Calculated properties

BiPO4(0001)/Ge2As2Te5(0001) heterointerface by r2SCAN+rVV10 with HSE06 band edges → valence band offset of BiPO4 with respect to Ge2As2Te5 -2.79 eV